First-principles data

Formula, Space group, Method, Layer strain upon isolation from the bulk [%], Layer-to-layer distance in the crystal [angstrom], Shortest interatomic distance between layers [angstrom]
BiTaS4, C2/m, r2SCAN+rVV10, 0.0, 5.75, 3.44
BaCa3Pt, I4mm, r2SCAN+rVV10, -2.7, 5.95, 4.05
Ce1 Cl6 Cu2, R3, r2SCAN+rVV10, 0.0, 6.10, 3.65
Ga1 Sr2, I4/mmm, r2SCAN+rVV10, -0.4, 7.15, 4.45
Ga2 Mg2 S3 Se2, P-3m1, r2SCAN+rVV10, 0.0, 15.53, 3.97
B2S3, R-3c, r2SCAN+rVV10, 0.0, 3.49, 3.51
Ga1 Ir1 Sr2, R3m, r2SCAN+rVV10, 1.3, 8.14, 4.69
SrCu, P63/mmc, r2SCAN+rVV10, 0.2, 7.74, 4.50
Pt2 Se1 Te1, R3m, r2SCAN+rVV10, -0.6, 6.62, 3.50
magnesium chloride, R-3m, r2SCAN+rVV10, 0.0, 5.84, 3.74
C1 Nb2 Se2, P-3m1, r2SCAN+rVV10, 0.0, 9.08, 3.72
Ti3SBr7, P3m1, r2SCAN+U+rVV10, 0.0, 6.14, 3.80
Bi2 Mg1, P4/nmm, r2SCAN+rVV10, -5.6, 8.73, 3.42
Ca2P2S6, C2/m, r2SCAN+rVV10, 0.0, 6.58, 3.72
As1 La1 Se1 Zn1, R-3m, r2SCAN+rVV10, -0.3, 13.16, 3.91
Dy1 Ge1 I2 Tm1, R3m, r2SCAN+rVV10, 0.0, 10.47, 4.20
Br7 S1 Y3, P3m1, r2SCAN+rVV10, 0.2, 6.25, 3.87
Ba2 Pd1 Zn1, R3m, r2SCAN+rVV10, 0.0, 8.36, 4.88
Cl1 In1 O3 Se1, Pbca, r2SCAN+rVV10, 0.0, 8.04, 3.37
La1 O1 Se2 Sn1, P4/nmm, r2SCAN+rVV10, -1.0, 14.62, 3.38
Ag1 S8 V4, Pm, r2SCAN+rVV10, 0.0, 13.01, 3.46
Co2 Pd1 Te6, P-31m, r2SCAN+rVV10, -4.9, 5.34, 3.37
S4 Sb1 Zr1, C2/m, r2SCAN+rVV10, 0.0, 5.87, 3.59
As1 P1, P3m1, r2SCAN+rVV10, -0.5, 4.57, 3.83
Bi1 Se3 Y1, R3m, r2SCAN+rVV10, 0.2, 9.68, 3.76
NiTe, R-3m, r2SCAN+rVV10, -1.5, 6.64, 3.73
Ba2 Ga1 Rh1, R3m, r2SCAN+rVV10, 1.2, 8.73, 5.02
Ir1 Se1 Te1, P3m1, r2SCAN+rVV10, -2.4, 5.24, 3.38
MgBr2, P-3m1, r2SCAN+rVV10, 0.0, 6.26, 3.94
S8 Ti5, Pm, r2SCAN+rVV10, 0.0, 11.59, 3.54
Br1 Cd1 H1 S1, P63mc, r2SCAN+rVV10, -0.5, 5.97, 2.98
Ca2 Ge1 Ni1, R3m, r2SCAN+rVV10, 2.0, 7.46, 4.36